Simulation summary

formula, symmetry, system, theory, remark, result, lab value
Au3GeBi2, "I4/mmm, #139", -, HSE06, -, average DOS within approximately ±0.2 eV of the Fermi level 0.379 states/eV per atom, -
HgCu2SiSTeSe2, "Cm, #8", -, r2SCAN, -, calculated E_g 0.30 eV, -
TaV3, Fm-3m, -, r2SCAN, -, E_form 0.05 eV per atom, -
NiRh2LaB, "P4/mmm, #123", -, HSE06, -, calculated E_g 0.00 eV, -
ZrHfCa2P4, "P2/m, #10", in the unit cell of Sr2HfZrP4, PBEsol+U, -, average DOS within approximately ±0.2 eV of the Fermi level 0.148 states/eV per atom, -
MoSi2-type Ti2Pd, I4/mmm, "-2.25% uniaxial strain along [100], other dimensions held", r2SCAN, -, average DOS within approximately ±0.2 eV of the Fermi level 0.588 states/eV per atom; avg. Fermi velocity v_F 4.403 10⁵ m/s; elastic strain energy 6.427 meV/atom; uniaxial stress (tension positive) -5.861 GPa, -
L12 Pt3Co, -, biaxially strained by +1.5% in the (001) plane, PBEsol+DMFT, -, largest persistent d-electron local moment in the paramagnet 1.789 Bohr magnetons; instantaneous d-shell moment (maximum over sites) 1.990 Bohr magnetons, -
SrFeIrSe6, P312, -, r2SCAN, doubtful, E_form -0.55 eV per atom, -
Al2InP3, "Imm2, #44", -, PBEsol, -, density ρ 3.301 g/cc; average nearest-neighbor distance 2.390 Å; cell length a 3.960 Å; cell parameter along the b axis 11.87 Å; unit-cell edge length c 5.600 Å; mean distance between the phosphorus site and the 4 closest atoms 2.427 Å, -
ZnVSrF6, "P312, #149", -, MACE-MPA-0+D3(BJ) (machine-learned potential), -, lowest Γ-point phonon frequency excluding acoustic modes (imaginary reported as negative) 90.67 cm^-1, -
Sn2ZrS2Se4, "P3m1, #156", -, HSE06+D3(BJ), -, calculated smallest valence-to-conduction band gap at the same k-point 1.530 eV; directionally averaged hole effective mass (harmonic mean) 0.740 m_0; Voigt–Reuss–Hill shear modulus 26.74 GPa; Hill-averaged Young's modulus 66.19 GPa; C11 131.1 GPa; C12 32.16 GPa, -
Sb2S5, "C2/c, #15", -, LDA, -, average volume per atom 22.6 Å3/atom, -
A15 AlMo3, -, -, r2SCAN, -, density ρ 8.624 g/cc; average nearest-neighbor distance 2.548 Å; cell length a 4.949 Å; average distance from Al to its 12 nearest neighbors 2.767 Å, "density = 8.2 g/cm³, a = 4.95 Å (A15)"
MgCd3SeTe3, Pmm2, -1% uniaxial strain along [010], PBEsol, doubtful, ⟨ε_∞⟩ 7.784; zero-frequency electronic refractive index (directional average) 2.790, -
K6OSI2, "Fm-3m, #225", -, r2SCAN, -, directionally averaged hole effective mass (harmonic mean) 1.341 m_0, -
SiGeS2Se2, "Imma, #74", -, SOGGA, doubtful, directionally averaged hole effective mass (harmonic mean) 1.065 m_0, -